crystal	space group	case	method	result
Co1 Ni2 Se4	C2/m	(001) surface, d$_{slab}$ = 5.3 Å	HSEsol	calculated E$_g$ 0.00 eV
Ge4 Ni1 Ru1	I4/mcm	-	HSEsol	electronic density of states near the Fermi level (within about 0.4 eV) 0.312 states/eV per atom
HfTe$_2$ (hafnium ditelluride)	R$\bar{3}$m	sheet, thickness of 2 layers	GAM	electronic density of states near the Fermi level (within about 0.2 eV) 0.260 states/eV per atom
Ag2 Hg1 Se3 Si1 Te1	Cm	-	PBEsol	electronic density of states near the Fermi level (within about 0.2 eV) 0.064 states/eV per atom; Hill shear modulus 14.51 GPa; aggregate Young's modulus Y (VRH) 39.46 GPa; ν (Hill average) 0.359; isotropic aggregate V$_P$ 3.219 km s⁻¹; polycrystalline shear wave velocity 1.508 km s⁻¹